Computed values

FeSnAl (I4mm) by MGGAC -> net magnetic moment μ 0.3 Bohr magnetons per atom